DFT results

r²SCAN run on O28Si8Y7Zr [P1] finished: bulk modulus = 145 GPa
r²SCAN run on CuGa2Y [Cmmm] finished: bulk modulus = 95 GPa
r2SCAN+rVV10 run on Au3Ba2Sn [Pmm2] finished: bulk modulus = 50 GPa
r²SCAN run on Al5Co6Mn [P-3m1] finished: bulk modulus = 189 GPa